Computed values

| Crystal | Space group | Case | Method | Volume [Å³ per atom] |
|---|---|---|---|---|
| Bi3As5Te6 | Pm, No. 6 | +2% (001) biaxial strain | r2SCAN | 31 |
| Au2Cs2SeS5 | C2, No. 5 | - | BLYP | 34 |
| ZnPb3STe3 | R3m, No. 160 | - | PBEsol | 35 |
| SnGe3O8 | C2/m | -1% uniaxial strain along [100] | r2SCAN | 10 |
| Mn2BaAs2 | I4/mmm, No. 139 | - | LDA | 20 |
| Al4InAs4Sb | R3m, No. 160 | +1% (0001) biaxial strain | HSE06 | 26 |
| VNa2CsSe4 | I-42m, No. 121 | - | r2SCAN | 32 |
| CuAu2 | Cmcm, No. 63 | +1% (001) biaxial strain | PBEsol | 15 |
| Hf3Ti3CoSeS | P-6 | - | PET-OMAD-S (machine-learned potential) | 16 |
| Sn4Ge2Se3Te3 | P2/m | at 2 GPa | LDA | 25 |
| Ga3B3As4Sb2 | P3m1, No. 156 | -2.4% (0001) biaxial strain | PET-MAD-S 1.6 (machine-learned potential) | 19 |
| Al6Eu2CaGe6 | P-31m, No. 162 | -3% (0001) biaxial strain | MACE-MPA-0 (machine-learned potential) | 22 |